| Compound | Case | Functional | Remark | Result |
|---|---|---|---|---|
| a-Ga-Zn-O (cation ratio Ga:Zn = 2:1) | O atom (bonded to 3 Ga; 2.95 Å from the defect) at an O vacancy holding one H (charge -1; as H on metal; the missing O was bonded to 2 Ga and 1 Zn; nearest metals Ga at 1.8 Å, Ga at 1.9 Å, Ga at 3.1 Å, Ga at 3.1 Å and Zn at 3.3 Å) | r2SCAN | such values missed their lab check; a learned potential made the glass; metals trap two of the electrons | NQCC C_Q for ¹⁷O 4.61 MHz; quadrupolar asymmetry parameter ηQ 0.64 |
| amorphous In-Ga oxide (In:Ga = 2:1) | O atom (bonded to 2 In and 2 Ga; to 3 In and 2 Ga without the defect; 3.24 Å from the defect) at an O vacancy holding two H (charge 0; as two H on metals; the missing O was bonded to 2 In and 2 Ga; nearest metals Ga at 2.0 Å, Ga at 2.0 Å, In at 2.6 Å, In at 2.6 Å and Ga at 3.5 Å) | LAK on r2SCAN geometries | such values missed their lab check; a learned potential made the glass; the sign means little, as η is near 1 | NQCC C_Q for ¹⁷O 2.48 MHz |
| amorphous In-Ga oxide (In:Ga = 1:5) | O atom (bonded to 3 Ga; 2.82 Å from the defect) at an O vacancy with one H 2.2 Å away (charge -1; as H on metal; the missing O was bonded to 3 Ga; the metals nearest to the vacant site are Ga at 1.5 Å, Ga at 1.6 Å, Ga at 2.2 Å, In at 3.2 Å and Ga at 3.4 Å) | LAK on r2SCAN geometries | such values missed their lab check; a learned potential made the glass; metals trap two of the electrons, and in HSE06 such forms are almost never as stable as charge +1 | NQCC C_Q for ¹⁷O 4.57 MHz |